{"formula": "BaSrHf2O6", "sg": "R3, no. 146", "case": "+1.5% shear strain between [0001] and [11-20]", "xc": "r2SCAN", "energy relative to the unstrained cell [meV/atom]": 0.477, "shear stress [GPa]": 0.662}
{"formula": "ZrCoNiSi2", "sg": "I-4m2, no. 119", "xc": "HSE06", "energy of formation [eV per atom]": -0.9}
{"formula": "WMoRh2", "sg": "P4/mmm, no. 123", "xc": "PBEsol", "bulk modulus [GPa]": 309}
{"formula": "stannite Cu2ZnSiSe4", "xc": "PBEsol", "bulk modulus [GPa]": 74}
{"formula": "BaSrCa2O4", "sg": "Cmmm", "xc": "r2SCAN", "hole mass (harmonic mean over directions) [m_e]": 1.098, "highest zone-centre vibration of the computed cell [cm⁻¹]": 495.4}
{"formula": "FrScTe2", "sg": "P6_3/mmc, no. 194", "xc": "r²SCANh", "theoretical smallest direct gap [eV]": 2.060}
{"formula": "TiRhCu2", "sg": "P4/mmm", "xc": "LDA", "volume [Å³ per atom]": 12}
{"formula": "SnHg2ZnTe4", "sg": "R3m, no. 160", "xc": "HSE06", "energy of formation [eV per atom]": -0.3}
{"formula": "CaZnSn", "sg": "F-43m, no. 216", "xc": "PBEsol", "Drude plasma energy (mean over directions) [eV]": 2.285, "resistivity times mean free path, ρλ (mean over directions) [10⁻¹⁶ Ω m²]": 55.71, "Poisson's ratio (Hill average)": 0.226, "longitudinal speed of sound in a polycrystal [km/s]": 4.283, "transverse speed of sound in a polycrystal [km/s]": 2.549, "elastic Debye temperature [K]": 291.6}
{"formula": "InGa5P6", "sg": "Pmm2", "xc": "GFN1-xTB (tight binding)", "shear modulus (Hill average) [GPa]": 37.28, "Young's modulus (Hill average) [GPa]": 95.26, "Poisson's ratio (Hill average)": 0.278, "Vickers hardness (empirical estimate) [GPa]": 5.629, "longitudinal speed of sound in a polycrystal [km/s]": 5.555, "transverse speed of sound in a polycrystal [km/s]": 3.082}
{"formula": "Zr8Pd", "sg": "I4/mmm, no. 139", "xc": "HISS", "volume [Å³ per atom]": 22}
{"formula": "Li4HF3", "sg": "Pm-3m, no. 221", "case": "+0.75% shear strain between [110] and [001]", "xc": "r2SCAN", "static permittivity": 9}